According to B3PW91, the Sn(As) defect in Rb5AgAs2 (#166) (on 1 of 8 sublattice sites) has a total magnetization of the cell of 1 Bohr magnetons and a largest local magnetic moment (spin contribution) of 0.248 Bohr magnetons.

According to DFT (PBEsol), the Ge(Al) defect in gadolinium aluminate perovskite (#62) (on 1 of 8 sublattice sites) has a total magnetization of the cell of 55 Bohr magnetons and a largest local magnetic moment (spin contribution) of 6.764 Bohr magnetons.

At the DFT (PBEsol) level, the neutral V(In) defect (site 3 of 6) in a sheet of In6Ga2TeSe7 (32 atoms per supercell) (remark: doubtful) shows a total magnetization of the cell of 0.333 Bohr magnetons and a largest local magnetic moment (spin contribution) of 0.045 Bohr magnetons.

According to DFT (PBEsol), the neutral As(Ga) defect (site 1 of 6) in ordered GaAs0.625Sb0.375 (#25) (32 atoms per supercell) (remark: doubtful) has a total magnetization of the cell of 0.199 Bohr magnetons and a largest local magnetic moment (spin contribution) of 0.024 Bohr magnetons.

According to DFT (r2SCAN), Ta substituting for Ca in CaWO4 (C2/c) (1 in 4) (remark: doubtful: the moment doesn't fit the electron count, so bands are partly filled on this k-mesh) has a total magnetization of the cell of 2.542 Bohr magnetons and a largest local magnetic moment (spin contribution) of 0.685 Bohr magnetons.

According to DFT (r2SCAN), the neutral V(Se) defect (3-fold site) in CaCr2Se4 (#10) (28 atoms per supercell) has a total magnetization of the cell of 26 Bohr magnetons and a largest local magnetic moment (spin contribution) of 3.513 Bohr magnetons.

According to optB86b-vdW, the Ga(Si) defect in magnesium orthosilicate (#164) (on 1 of 6 sublattice sites) has a total magnetization of the cell of 0.979 Bohr magnetons and a largest local magnetic moment (spin contribution) of 0.155 Bohr magnetons.

At the r2SCAN+rVV10 level, the Ge(S) defect (site 2 of 3) in titanium trisulfide (#11) (on 1 of 24 sublattice sites) shows a total magnetization of the cell of 0.000 Bohr magnetons and a largest local magnetic moment (spin contribution) of 0.269 Bohr magnetons.

At the hybrid DFT (HSE06) level, the S(N) defect (5-fold site) in BaCaCoN2 (#12) (dopant: S, 12.5%) shows a total magnetization of the cell of 7 Bohr magnetons and a largest local magnetic moment (spin contribution) of 1.836 Bohr magnetons.

According to TASK, the neutral V(Ni) defect in ScNiAlO4 (#74) (28 atoms per supercell) (remark: not the ground state) has a total magnetization of the cell of 3.993 Bohr magnetons and a largest local magnetic moment (spin contribution) of 1.618 Bohr magnetons.

According to DFT (r2SCAN), the S(Ge) defect in B20 RuGe (#198) (on 1 of 16 sublattice sites) has a total magnetization of the cell of 2 Bohr magnetons and a largest local magnetic moment (spin contribution) of 0.201 Bohr magnetons.

At the BLYP level, the neutral F(i) defect in CsRbTeF6 (#143) (27 atoms per supercell) shows a total magnetization of the cell of 1 Bohr magnetons and a largest local magnetic moment (spin contribution) of 0.135 Bohr magnetons.

According to hybrid DFT (HSE06), the neutral V(Cu) defect (site 1 of 3) in TiCu3O4 (#10) (32 atoms per supercell) has a total magnetization of the cell of 3 Bohr magnetons and a largest local magnetic moment (spin contribution) of 0.741 Bohr magnetons.

At the r2SCAN+rVV10 level, the Bi(Pt) defect in Rb2PtTe2 (#12) (on 1 of 7 sublattice sites) shows a total magnetization of the cell of 1 Bohr magnetons and a largest local magnetic moment (spin contribution) of 0.321 Bohr magnetons.

At the HSEsol level, the neutral Vac(W) defect (site 2 of 2) in W2TiVO8 (#25) (24 atoms per supercell) shows a total magnetization of the cell of 4 Bohr magnetons and a largest local magnetic moment (spin contribution) of 0.780 Bohr magnetons.

At the DFT (r2SCAN) level, the S(Cl) defect (2-fold site) in K2PuCl6 (#12) (on 1 of 24 sublattice sites) shows a total magnetization of the cell of 15 Bohr magnetons and a largest local magnetic moment (spin contribution) of 4.332 Bohr magnetons.

At the PBEsol+SOC level, the Cd(Ni) defect in L12 Ni3Fe (#221) (on 1 of 24 sublattice sites) (remark: doubtful) shows a total magnetization of the cell of 36.3 Bohr magnetons.

According to hybrid DFT (HSE06), the Cr(Cu) defect in MgCu2O3 (#59) (on 1 of 16 sublattice sites) (remark: doubtful) has a total magnetization of the cell of 1.575 Bohr magnetons.

According to DFT (PBEsol), the neutral V(N) defect (next to 1 Mg and 3 Sc) in MgSc6SnN8 (#111) (32 atoms per supercell) (remark: doubtful) has a total magnetization of the cell of 0.052 Bohr magnetons and a largest local magnetic moment (spin contribution) of 0.003 Bohr magnetons.

At the DFT (PBEsol) level, a neutral Al vacancy in In3AlP4 (I-42m) (32-atom cell) (remark: doubtful) shows a total magnetization of the cell of 0.170 Bohr magnetons and a largest local magnetic moment (spin contribution) of 0.014 Bohr magnetons.

According to r2SCAN+rVV10, Co substituting for Mg (site 1 of 2) in Mg3V2O8 (Cmce) (1 in 6) has a total magnetization of the cell of 3 Bohr magnetons and a largest local magnetic moment (spin contribution) of 2.585 Bohr magnetons.

According to DFT (LDA), Cr substituting for Cu in CuAuF5 (C2/c) (1 in 4) (remark: doubtful: the moment doesn't fit the electron count, so bands are partly filled on this k-mesh) has a total magnetization of the cell of 2.824 Bohr magnetons and a largest local magnetic moment (spin contribution) of 2.439 Bohr magnetons.

At the DFT (PBEsol) level, the Ag(Ni) defect in Rh3Ni (#221) (on 1 of 8 sublattice sites) (remark: doubtful) shows a total magnetization of the cell of 14.49 Bohr magnetons.

According to r2SCAN+D3(BJ)-ATM, the Cd(Nb) defect in monoclinic aluminum niobate (#12) (on 1 of 6 sublattice sites) has a total magnetization of the cell of 3 Bohr magnetons and a largest local magnetic moment (spin contribution) of 1.011 Bohr magnetons.